Simulation summary

## trigonal Sb$_{4}$As$_{2}$Se$_{3}$ (P$\bar{3}$m1, no. 164)
optB86b-vdW results
net magnetization: 0.0 μ_B/atom

## cubic CuCr$_{2}$S$_{4}$ (Fd$\bar{3}$m, no. 227)
r²SCAN results
net magnetization: 0.7 μ_B/atom
experimental value: saturation moment per atom 0.71 μB (spinel, approximate value)

## orthorhombic SiSe (Pnma, no. 62)
r²SCAN results
net magnetization: 0.0 μ_B/atom

## tetragonal Ti$_{2}$CuIn (I4/mmm, no. 139)
r²SCAN results
net magnetization: 0.0 μ_B/atom

## orthorhombic LiCa$_{6}$Ni$_{2}$ (Immm, no. 71)
r²SCAN results
net magnetization: 0.0 μ_B/atom

## orthorhombic VCoSi (Pnma, no. 62)
r²SCAN results
net magnetization: 0.0 μ_B/atom

## monoclinic BaPt$_{2}$Pb$_{2}$ (P2$_{1}$/m, no. 11)
r²SCAN results
net magnetization: 0.0 μ_B/atom

## Ag2CdSiS4 (Pmn21)
r2SCAN+rVV10 results
net magnetization: 0.0 μ_B/atom

## rhombohedral Li$_{4}$Mn$_{3}$O$_{8}$ (R$\bar{3}$m, no. 166)
r2SCAN+U results
remark: the magnetic order is undecided
net magnetization: 0.6 μ_B/atom

## orthorhombic AgBiSBr$_{2}$ (Cmcm, no. 63)
r2SCAN+rVV10 results
net magnetization: 0.0 μ_B/atom

## cubic Zr$_{6}$Co$_{7}$Al$_{16}$ (Fm$\bar{3}$m, no. 225)
r²SCAN results
net magnetization: 0.3 μ_B/atom

## orthorhombic Na$_{3}$Mg$_{2}$Ga$_{9}$ (Immm, no. 71)
r²SCAN results
net magnetization: 0.0 μ_B/atom